DFT results

At the r2SCAN meta-GGA level, crystalline AgNb deposited on Al2O3, with 4.5 interfacial O atoms per nm² (remark: a learned potential made the glass) shows a vacuum work function of the separated metal slab of 4.504 eV and an ideal work of separation with unrelaxed surfaces of 2.067 J/m².

At the r2SCAN meta-GGA level, crystalline Al3Ta on amorphous Al2O3 with 7 O/nm² between them (remark: a learned potential made the glass) shows a vacuum work function of the separated metal slab of 4.191 eV and an ideal work of separation with unrelaxed surfaces of 1.929 J/m².

At the r2SCAN meta-GGA level, crystalline Ir3Nb on amorphous ZrO2 with 2 O/nm² between them (remark: a learned potential made the glass) shows a vacuum work function of the separated metal slab of 5.142 eV and an ideal work of separation with unrelaxed surfaces of 2.840 J/m².

At the r2SCAN meta-GGA level, crystalline MoTaN2 deposited on HfO2 (remark: a learned potential made the glass) shows a vacuum work function of the separated metal slab of 4.850 eV and an ideal work of separation with unrelaxed surfaces of 1.692 J/m².

According to r2SCAN meta-GGA, crystalline TaZrC2 on amorphous Al2O3 with 7 O/nm² between them (remark: a learned potential made the glass) has a vacuum work function of the separated metal slab of 4.668 eV.

According to r2SCAN meta-GGA, crystalline TiAlN2 deposited on ZrO2, with 4.5 interfacial O atoms per nm² (remark: a learned potential made the glass) has a vacuum work function of the separated metal slab of 6.309 eV.

According to r2SCAN meta-GGA, largely disordered LaMg deposited on Al2O3, with 4.5 interfacial O atoms per nm² (remark: a learned potential made the glass) has a vacuum work function of the separated metal slab of 2.895 eV.

At the r2SCAN meta-GGA level, PtSr deposited on HfO2 (remark: a learned potential made the glass) shows a vacuum work function of the separated metal slab of 2.494 eV and an ideal work of separation with unrelaxed surfaces of 2.339 J/m².

At the r2SCAN meta-GGA level, largely disordered PbTi deposited on ZrO2, with 7 interfacial O atoms per nm² (remark: a learned potential made the glass) shows a vacuum work function of the separated metal slab of 4.646 eV.

At the r2SCAN meta-GGA level, RhV deposited on ZrO2 (remark: a learned potential made the glass) shows a vacuum work function of the separated metal slab of 4.125 eV and an ideal work of separation with unrelaxed surfaces of 2.831 J/m².

According to r2SCAN meta-GGA, largely disordered PtY deposited on ZrO2, with 4.5 interfacial O atoms per nm² (remark: a learned potential made the glass) has a vacuum work function of the separated metal slab of 3.596 eV.

At the r2SCAN meta-GGA level, MoNi on amorphous ZrO2 (remark: a learned potential made the glass) shows a vacuum work function of the separated metal slab of 4.280 eV and an ideal work of separation with unrelaxed surfaces of 2.533 J/m².

According to r2SCAN meta-GGA, crystalline Ru3Cr on amorphous ZrO2 with 4.5 O/nm² between them (remark: a learned potential made the glass) has a vacuum work function of the separated metal slab of 5.567 eV and an ideal work of separation with unrelaxed surfaces of 2.067 J/m².

According to r2SCAN meta-GGA, crystalline Ru3Ti deposited on HfO2, with 7 interfacial O atoms per nm² (remark: a learned potential made the glass) has a vacuum work function of the separated metal slab of 5.294 eV and an ideal work of separation with unrelaxed surfaces of 2.685 J/m².

At the r2SCAN meta-GGA level, largely disordered AgMg on amorphous HfO2 with 7 O/nm² between them (remark: a learned potential made the glass) shows a vacuum work function of the separated metal slab of 3.943 eV.

At the r2SCAN meta-GGA level, crystalline Cu deposited on HfO2, with 4.5 interfacial O atoms per nm² (remark: a learned potential made the glass) shows a vacuum work function of the separated metal slab of 5.857 eV and an ideal work of separation with unrelaxed surfaces of 2.738 J/m².